At the SevenNet-l3i5 (machine-learned potential) level, cubic PbTiO3 in Pm-3m (started as Pmmm) shows a total energy with respect to the P4mm structure of 42.33 meV atom⁻¹. At the PBEsol+U level, rhombohedral barium metatitanate shows a total energy with respect to the P4mm structure of -0.15 meV atom⁻¹.